Calculated properties

With r2SCAN meta-GGA, we obtain for Pt2GaSn2 [P-3m1] a volume of 20.0 Å^3/atom.
With r2SCAN+rVV10, we obtain for a (0 0 1)-oriented KThPt2 surface [Pmmn] a specific surface energy of 0.23 J m-2.
With vdW-DF3-opt2, we obtain for lucabindiite (KAs4O6Cl) a ρ of 3.69 g/cm3 and an E_compound − E_competing phases of -11 meV/atom.
With HSE06 hybrid DFT, we obtain for CaBe2P2 [P-3m1] a calculated band gap E_g of 1.37 eV.